Calculated properties

## sodium thallium oxide NaTlO (No. 166)
HSE06+D3 results
calculated E_g: 2.08 eV

## CsHF2 (cesium hydrogen fluoride) (No. 166)
DD-RSH-CAM results
calculated E_g: 12.70 eV

## MgSe2 (Pnnm), on the lattice of MgTe2
HSE06 hybrid DFT results
calculated E_g: 1.46 eV

## KAg2PO4 (No. 121)
vdW-DF3-opt1 results
calculated E_g: 0.84 eV

## NaBrCl2 (P63/mmc)
mTASK results
calculated E_g: 3.12 eV

## CoSi (C2/m), on the lattice of PtSi
DFT (PBEsol) results
calculated E_g: 0.00 eV

## Al3GaGeSb2Te (No. 8)
HSE06 hybrid DFT results
calculated E_g: 1.28 eV

## ordered K0.5Na0.5ZnAs (No. 164)
HSE06 hybrid DFT results
calculated E_g: 1.28 eV

## Sn4GeSeTe4 (R3m)
mTASK results
calculated E_g: 0.59 eV

## SiH3Br (monobromosilane) (No. 36), at 4 GPa
GW (G0W0 from PBE) results
calculated E_g: 6.47 eV

## intermetallic Zr5Ta (No. 189), on the lattice of Ti5Ta
OFR2 results
calculated E_g: 0.00 eV

## intermetallic Ca2AgSn (No. 225)
DFT (PBEsol) results
calculated E_g: 0.00 eV

## Ba4Li3AgP4 (Imm2)
DFT (PBEsol) results
calculated E_g: 0.70 eV

## intermetallic Cu5Al3 (No. 65), on the lattice of Ag5Al3
HSE06 hybrid DFT results
calculated E_g: 0.00 eV

## lead molybdenum oxide Pb3MoO6 (No. 148)
MS1 results
calculated E_g: 1.41 eV

## intermetallic ScCu4Au (No. 216)
TASK results
calculated E_g: 0.00 eV